First-principles data

reaction MoH2Cp2* → MoH2(cyclo[CCHCHCHCH])(Cp)* + H* on Mo(110) precovered with 4.6 H per nm², 1.75 nm² cell by harmonic transition-state theory on optB88-vdW//rev-vdW-DF2 (remark: the same calculation in rev-vdW-DF2 missed its lab check on clean surfaces' barriers; may be too fast, as any rise to the separated fragments isn't counted) → log10 of the forward rate coefficient in s⁻¹ at 200 °C 4.0, log10 of the forward rate coefficient in s⁻¹ at 300 °C 5.6, log10 of the forward rate coefficient in s⁻¹ at 400 °C 6.7, log10 γ (reaction probability per gas-phase collision with the surface, no blocking by the layer, 300 °C) 0.0